When the reaction HfCl4 → HfCl3* + Cl* at a full inhibitor layer of ethanol (bound by EtOH → C2H5O* + ½ H2; 6.7 per nm²) on clean W(110) surface (1.48 nm² cell, gas at 10 Pa) is calculated with transition-state theory on r2SCAN+rVV10 (remark: not checked against measurements; a product has no bond to the surface, and might desorb; from a constrained structure, not a true saddle; includes a rearrangement of the surface; the inhibitors move aside, over an unknown barrier; the top may be a constrained point on the way into the layer; with estimated vibrations), the log10 of the reverse rate constant in s⁻¹ at 250 °C is -4.8.

When the reaction Ru(tmm)(CO)3 → C7H5O3Ru* + H* (by C-H scission; Ru(tmm)(CO)3 = tricarbonyl(trimethylenemethane)ruthenium) at a full inhibitor layer of acetic acid (bound by AcOH → C2H3O* + O* + ½ H2; 3.9 per nm²), less one molecule per cell, on clean Mo(110) surface (1.54 nm² cell, gas at 10 Pa) is calculated with transition-state theory on rev-vdW-DF2//r2SCAN+rVV10 (remark: not checked against measurements; no path to this product was searched; with estimated vibrations), the log10 of the reverse rate constant in s⁻¹ at 250 °C is 2.8.

We ran transition-state theory on r2SCAN+rVV10 on the reaction OH* + PhCOOH → C7H5O2* + H2O (PhCOOH = benzoic acid) on amorphous Al2O3 with 7.2 OH/nm² (1.11 nm² cell, gas at 10 Pa) (remark: this method missed its lab check on sticking probabilities; a lower path may exist; an unconfirmed saddle; one patch of a glass that a learned potential made; the slab has a lower form; with estimated vibrations) and found that its log10 of the reverse rate constant in s⁻¹ at 250 °C is 11.8 and its decadic logarithm of the reaction probability per incident molecule at 250 °C is 0.0.

We ran transition-state theory on HSE06-D3(BJ)//r2SCAN+rVV10 on the reaction MoOF4 → MoOF3* + F* on wurtzite CoO(0001) with 5.7 bridging OH per nm² (a model of cobalt's native oxide) (1.40 nm² cell, gas at 10 Pa) (remark: r2SCAN+rVV10 missed its lab check on sticking probabilities; a higher saddle may lie on the way; other bonds change too) and found that its log10 of the reverse rate constant in s⁻¹ at 250 °C is 8.6.

We ran transition-state theory on optB88-vdW//r2SCAN+rVV10 on the reaction HfCl4 → HfCl3* + Cl* at a full inhibitor layer of ethanol (bound by EtOH + OH* → C2H5O* + H2O; 5.6 per nm²), less one molecule per cell, on Cu2O(100) with 5.6 bridging OH per 100 Å² (model for the native oxide on copper) (1.43 nm² cell, gas at 10 Pa) (remark: not checked against measurements; a higher saddle may lie on the way; a product has no bond to the surface, and might desorb; with estimated vibrations) and found that its log10 of the reverse rate constant in s⁻¹ at 250 °C is 2.8.

When the reaction O-H* + HfCp(NMe2)3 → O-Hf(C5H5)(NMe2)2* + HNMe2 (HfCp(NMe2)3 = (cyclopentadienyl)tris(dimethylamido)hafnium) at a full inhibitor layer of methanesulfonic acid (bound by MeSO3H + OH* → CH3SO3* + H2O; 3.4 per nm²), less one molecule per cell, on amorphous SiO2 with 4.1 OH/nm² (1.45 nm² cell, gas at 10 Pa) is calculated with transition-state theory on ωB97M-V//r2SCAN+rVV10 (remark: not checked against measurements; a spectator ligand has slipped on or left its metal; an unconfirmed saddle; one patch of a glass that a learned potential made; the slab has a lower form; with estimated vibrations), the log10 of the reverse rate constant in s⁻¹ at 250 °C is 11.9.

When the reaction MoO2Cl2 → MoO2Cl* + Cl* at a full inhibitor layer of 3-hexyne (bound by hexyne → C6H9* + ½ H2; 2.8 per nm²), less one molecule per cell, on bare TiN(100) slab (1.78 nm² cell, gas at 10 Pa) is calculated with transition-state theory on optB88-vdW//r2SCAN+rVV10 (remark: not checked against measurements; with estimated vibrations), the log10 of the reverse rate constant in s⁻¹ at 400 °C is 12.2.

When the reaction Mo(cht)(CO)3 → Mo(cht)(CO)2* + CO* (Mo(cht)(CO)3 = tricarbonyl(cycloheptatriene)molybdenum) on bare C54-phase TiSi2(001) (1.57 nm² cell, gas at 10 Pa) is calculated with transition-state theory on rev-vdW-DF2//r2SCAN+rVV10 (remark: this method missed its lab check on sticking probabilities; a lower, reacted state exists; a structure isn't fully relaxed; its electronic state is in doubt; other bonds change too; the slab has a lower form), the log10 of the reverse rate constant in s⁻¹ at 250 °C is 9.7.

We ran transition-state theory on rev-vdW-DF2//r2SCAN+rVV10 on the reaction N-H* + MoO2(acac)2 → N-MoO2(acac)* + Hacac (MoO2(acac)2 = bis(acetylacetonato)dioxomolybdenum) at a full inhibitor layer of acetylacetone (enol) (bound by Hacac + NH2* → C5H7O2* + NH3; 3.4 per nm²), less one molecule per cell, on a-Si3N4 with an areal density of 4.3 per nm² for NH2 and 4.3 per nm² for NH (1.16 nm² cell, gas at 10 Pa) (remark: not checked against measurements; its edge-sharing tetrahedra may be unusually reactive; one patch of a glass that a learned potential made; the slab has a lower form; with estimated vibrations) and found that its log10 of the reverse rate constant in s⁻¹ at 250 °C is 4.1 and its decadic logarithm of the reaction probability per incident molecule at 250 °C is -18.6.

When the reaction O-H* + Hf(OtBu)4 → O-Hf(OtBu)3* + tBuOH (Hf(OtBu)4 = tetrakis(tert-butoxo)hafnium) at a full inhibitor layer of bis(dimethylamino)dimethylsilane (bound by SiMe2(NMe2)2 + H* → SiC4H12N* + C2H7N; 1.7 per nm²), less one molecule per cell, on amorphous HfO2 with 6.7 OH/nm² (1.19 nm² cell, gas at 10 Pa) is calculated with transition-state theory on HSE06-D3(BJ)//r2SCAN+rVV10 (remark: not checked against measurements; one patch of a glass that a learned potential made; with estimated vibrations), the log10 of the reverse rate constant in s⁻¹ at 250 °C is 10.5 and the decadic logarithm of the reaction probability per incident molecule at 250 °C is -0.4.

When the reaction O-H* + Ru(tmm)(CO)3 → O-Ru(CO)3(tmm·H)* (Ru(tmm)(CO)3 = tricarbonyl(trimethylenemethane)ruthenium) at a full inhibitor layer of aniline (bound by aniline + OH* → C6H6N* + H2O; 2.7 per nm²) on amorphous TiO2 with 4.1 OH/nm² (1.46 nm² cell, gas at 10 Pa) is calculated with transition-state theory on rev-vdW-DF2//r2SCAN+rVV10 (remark: not checked against measurements; an unconfirmed saddle; one patch of a glass that a learned potential made; other bonds change too; with estimated vibrations), the log10 of the reverse rate constant in s⁻¹ at 250 °C is -3.9.

When the reaction C6H15O3Si* + H2 → Si(nPr)(OMe)3 + H* at a full inhibitor layer of trimethoxy(propyl)silane (bound by Si(nPr)(OMe)3 → SiC6H15O3* + ½ H2; 1.9 per nm²) on clean Ru(0001) surface (1.57 nm² cell, gas at 10 Pa) is calculated with transition-state theory on optB88-vdW//r2SCAN+rVV10 (remark: r2SCAN+rVV10 missed its lab check on layers' densities and losses; a barrierless path may exist; a higher saddle may lie on the way; the reference surface relaxed to a lower form), the log10 of the reverse rate constant in s⁻¹ at 250 °C is 8.1 and the decadic logarithm of the reaction probability per incident molecule at 250 °C is -1.7.

When the reaction SiMe3(NMe2) → C5H14NSi* + H* (by C-H scission; SiMe3(NMe2) = (dimethylamino)trimethylsilane) on 1 ML H(fcc)/Co(0001) (0.84 nm² cell, gas at 10 Pa) is calculated with transition-state theory on r2SCAN+rVV10 (remark: this method missed its lab check on sticking probabilities; another reaction may be faster; its electronic state is in doubt), the log10 of the reverse rate constant in s⁻¹ at 250 °C is 10.2.

We ran transition-state theory on r2SCAN+rVV10 on the reaction HfCp2Cl2 → Hf(C5H5)2Cl* + Cl* (HfCp2Cl2 = dichlorobis(cyclopentadienyl)hafnium) on hydroxylated ZrO2(-111) in the monoclinic phase, with 4.5 bridging OH/nm² (1.33 nm² cell, gas at 10 Pa) (remark: this method missed its lab check on sticking probabilities) and found that its log10 of the reverse rate constant in s⁻¹ at 250 °C is 8.4.

We ran transition-state theory on r2SCAN+rVV10 on the reaction MoO2Cl2 → MoO2Cl* + Cl* on bare CoSi2(111) slab with a Si-Co-Si top trilayer (1.10 nm² cell, gas at 10 Pa) (remark: this method missed its lab check on sticking probabilities; a higher saddle may lie on the way; other bonds change too) and found that its log10 of the reverse rate constant in s⁻¹ at 250 °C is 11.9.

We ran transition-state theory on optB88-vdW//r2SCAN+rVV10 on the reaction MoCp2H2 → C10H11Mo* + H* (by C-H scission; MoCp2H2 = bis(cyclopentadienyl)dihydridomolybdenum) on clean Pt(111) surface (1.07 nm² cell, gas at 10 Pa) (remark: r2SCAN+rVV10 missed its lab check on sticking probabilities; its electronic state is in doubt; with estimated vibrations) and found that its log10 of the reverse rate constant in s⁻¹ at 250 °C is 3.5 and its decadic logarithm of the reaction probability per incident molecule at 250 °C is 0.0.

We ran transition-state theory on rev-vdW-DF2//r2SCAN+rVV10 on the reaction CHO2* + H2O → HCOOH + OH* at a full inhibitor layer of HCOOH (bound by HCOOH → CHO2* + ½ H2; 6.7 per nm²) on bare Cu(111) (1.48 nm² cell, gas at 10 Pa) (remark: r2SCAN+rVV10 missed its lab check on layers' densities and losses) and found that its log10 of the reverse rate constant in s⁻¹ at 250 °C is 13.0 and its decadic logarithm of the reaction probability per incident molecule at 250 °C is -2.1.

We ran transition-state theory on HSE06-D3(BJ)//r2SCAN+rVV10 on the reaction RuO4 → RuO4 (which only trades O with the surface, and is left with no bond to it) on amorphous MoO3 with 4.1 OH per nm² (a model of molybdenum's native oxide) (1.46 nm² cell, gas at 10 Pa) (remark: r2SCAN+rVV10 missed its lab check on sticking probabilities; a product has no bond to the surface, and might desorb; an upper limit; from a constrained structure, not a true saddle; one patch of a glass that a learned potential made; with estimated vibrations) and found that its log10 of the reverse rate constant in s⁻¹ at 250 °C is -0.6.

We ran transition-state theory on rev-vdW-DF2//r2SCAN+rVV10 on the reaction [C6H6N]* + MoCl5 → Cl* + [C6H6N]MoCl4 at a full inhibitor layer of aniline (bound by aniline + OH* → C6H6N* + H2O; 3.9 per nm²), less one molecule per cell, on amorphous Ta2O5 with 4.7 OH/nm² (1.27 nm² cell, gas at 10 Pa) (remark: not checked against measurements; an unconfirmed saddle; in the adsorbed product the ligand only bridges to the surface; one patch of a glass that a learned potential made; the slab has a lower form; with estimated vibrations) and found that its log10 of the reverse rate constant in s⁻¹ at 400 °C is 11.5.